Computed values

- Y-Mn-Ir compound YMnIr (space group Imma): r2SCAN field gradient's asymmetry (Y) 0.26
- Hf3Rh2Au3 (space group P-62m): r2SCAN field gradient's asymmetry (Hf) 0.08
- calcium germanide (Ca3Ge2) (space group P4/mbm): r2SCAN field gradient's asymmetry (Ge) 0.52
- Pt2ZrSi (space group Cmcm): r2SCAN field gradient's asymmetry (Si) 0.26
- Mg2Ir5GeB2 (space group P4/mbm): r2SCAN field gradient's asymmetry (B) 0.46, highest NQR line (B) 0.118 MHz
- V-Cr-Pt compound V2CrPt8 (space group C2/m): r2SCAN field gradient's asymmetry (V) 0.42
- Th-Pt compound Th3Pt4 (space group R-3): r2SCAN field gradient's asymmetry (Th) 0.75
- WIr2 (space group Cmcm): r2SCAN field gradient's asymmetry (W) 0.78
- RhIrTaO6 (space group P42nm): r2SCAN field gradient's asymmetry (Ta) 0.27
- Sc-Pd-Au compound Sc5PdAu4 (space group P4/mmm): r2SCAN field gradient's asymmetry (Pd) 0.00, quadrupole coupling size (Pd) 0.821 MHz, highest NQR line (Pd) 0.246 MHz
- Fe-Ni-Ir compound Fe3NiIr2 (space group Cmmm): r2SCAN field gradient's asymmetry (Ni) 0.04, field gradient Vzz (Ir) 7.62 ×10²¹ V/m², field gradient's asymmetry (Ir) 0.09
- Co-Ni-Ir compound CoNiIr2 (space group C2/m): r2SCAN field gradient's asymmetry (Ni) 0.61
- Co-Ir compound CoIr (space group R-3m), Ir-193 Mossbauer data: r2SCAN field gradient's asymmetry (Ir) 0.00
- Sr-Ag-Au-Ga compound SrAgAuGa2 (space group Imm2): r2SCAN field gradient's asymmetry (Ag) 0.39
- CrPd8Pt2 (space group C2/m): r2SCAN field gradient's asymmetry (Cr) 0.04, field gradient Vzz (Pt) -3.01 ×10²¹ V/m², field gradient's asymmetry (Pt) 0.06
- scandium iridium gallium silicide (Sc2Ir5GaSi2) (space group P4/mbm): r2SCAN field gradient's asymmetry (Si) 0.26
- Ta-Pt-Cu compound TaPt3Cu (space group C2/c): r2SCAN field gradient's asymmetry (Ta) 0.69
- barium lanthanum gold sulfide (BaLaAuS3) (space group Cmcm): r2SCAN+rVV10 field gradient's asymmetry (La) 0.02
- thallium copper mercury selenide (TlCuHgSe2) (space group P2/c): r2SCAN+rVV10 field gradient's asymmetry (Tl) 0.15
- nickel platinum silicide (NiPtSi) (space group Pnma): r2SCAN field gradient's asymmetry (Si) 0.19
- Y3RuPt2InSn2 (space group Amm2): r2SCAN field gradient's asymmetry (Ru) 0.09, field gradient Vzz (Pt) 41.9 ×10²¹ V/m², field gradient's asymmetry (Pt) 0.06
- Ba-Pd-Au-In compound Ba2Pd3AuIn4 (space group P-4m2): r2SCAN field gradient's asymmetry (Ba) 0.26, field gradient Vzz (Au) 22.2 ×10²¹ V/m², field gradient's asymmetry (Au) 0.00
- silver gold fluoride (AgAuF4) (space group Fddd): r2SCAN field gradient's asymmetry (Ag) 0.05, field gradient Vzz (Au) -28.1 ×10²¹ V/m², field gradient's asymmetry (Au) 0.27, quadrupole coupling size (Au) 371 MHz, highest NQR line (Au) 188 MHz
- lanthanum gold arsenide (LaAu2As2) (space group Cmcm): r2SCAN field gradient's asymmetry (La) 0.03
- La-Ni-Au compound LaNiAu2 (space group Cmcm): r2SCAN field gradient's asymmetry (La) 0.29
- Ta-Pd-Au compound TaPd3Au4 (space group C2/m): r2SCAN field gradient's asymmetry (Ta) 0.05
- Ca4Pu3ZrN8 (space group R-3m): r2SCAN field gradient's asymmetry (Zr) 0.00
- Ca-La-Au compound CaLaAu3 (space group Cmcm): r2SCAN field gradient's asymmetry (La) 0.50
- scandium cobalt silicide (Sc2Co3Si5) (space group C2/c): r2SCAN field gradient's asymmetry (Sc) 0.88, quadrupole coupling size (Sc) 5.43 MHz, highest NQR line (Sc) 1.07 MHz
- Cr-Co-Ir compound CrCoIr2 (space group Cmcm): r2SCAN field gradient's asymmetry (Co) 0.27
- Ag-Au-Zn compound Ag3Au3Zn10 (space group P-62m): r2SCAN field gradient's asymmetry (Ag) 0.10, field gradient Vzz (Au) -8.84 ×10²¹ V/m², field gradient's asymmetry (Au) 0.43, quadrupole coupling size (Au) 117 MHz, highest NQR line (Au) 60.2 MHz
- Ba2Au2P (space group C2/m): r2SCAN+rVV10 field gradient's asymmetry (P) 0.15